The Cu<sub>Si</sub> defect in low quartz (SiO<sub>2</sub>) (net spin 3 μB at charge 0 and 2 μB at charge -1) was studied in HISS (remark: such barriers missed their lab check, and real ones can be far lower), where its Marcus capture barrier (hole capture at charge -1) equals 0.39 eV.